- hydroxylated α-Al2O3(0001) surface (15.3 bridging OH nm⁻²), reaction O-H* + GaMe3 → O-GaMe2* + CH4 (first ligand exchange), A = 1.37 nm² per surface cell: r²SCAN+rVV10 Bader charge of reacting Ga (TS) 1.50 e, Bader charge of reacting C (TS) -0.49 e